First-principles data

GGA-PBEsol gives the (1 0 0) surface plane of MnMgRbCl6 in C2, #5 (slab thickness = 13.0 Å) a maximum spin magnetic moment on a single atom of 3.562 μ_B. HSE06 gives CoInF6 in R-3, #148 a maximum spin magnetic moment on a single atom of 3.336 μ_B. HSE06 gives Pt2VMoSe8 in P2, #3 (remark: doubtful) a maximum spin magnetic moment on a single atom of 1.782 μ_B. HSE03 gives the (001) surface of Cr2TeO6 in P42/mnm (4.6 Å film) a maximum spin magnetic moment on a single atom of 2.505 μ_B. PBEsol+SOC gives the (0 1 0) surface plane of U2SbAsSe2 in P21/m, #11 (slab thickness = 8.0 Å) (remark: doubtful: differences from other cells or methods may come from unequal k-meshes, smearings or other settings) a maximum spin magnetic moment on a single atom of 1.874 μ_B and a largest magnitude of the atomic orbital moment μ_L of 2.838 μ_B. r²SCAN gives the (001) surface of CaCoF4 in I41/a (5.5 Å film) a maximum spin magnetic moment on a single atom of 2.600 μ_B. r²SCAN predicts that MnCs2F2Cl4 in I4/mmm, #139 has a maximum spin magnetic moment on a single atom of 2.675 μ_B. r²SCAN predicts that a neutral vacant tin site in SnZnCu2O4 in C2/m, #12 (calculated in a cell of 32 atoms) has a maximum spin magnetic moment on a single atom of 0.383 μ_B. GGA-PBEsol gives cobalt pyroborate in P-1, #2 a maximum spin magnetic moment on a single atom of 2.539 μ_B. HSE06 predicts that TiScMgS4 in Imma, #74 has a maximum spin magnetic moment on a single atom of 0.873 μ_B. optB88-vdW predicts that the (1 1 0) surface plane of nickel molybdate in Cmcm, #63 (slab thickness = 14.1 Å) has a maximum spin magnetic moment on a single atom of 1.633 μ_B. LMBJ predicts that FeCaSbO5 in C2/c, #15 has a maximum spin magnetic moment on a single atom of 4.089 μ_B. HSE06 gives As substituting for Cu in delafossite LaCuO2 in R-3m (1 in 8) (remark: doubtful: differences from other cells or methods may come from unequal k-meshes, smearings or other settings) a maximum spin magnetic moment on a single atom of 0.463 μ_B. GGA-PBEsol gives chromium at the nickel position (site 1 of 3) in Ni5Mg3O8 in R-3m, #166 (1 out of 10) (remark: not the ground state) a maximum spin magnetic moment on a single atom of 2.609 μ_B. HISS predicts that PbMnTeO6 in P312, #149 (remark: not the ground state) has a maximum spin magnetic moment on a single atom of 2.791 μ_B. GGA-PBEsol gives Y3RuO7 in C2221 (remark: not the ground state) a maximum spin magnetic moment on a single atom of 1.642 μ_B.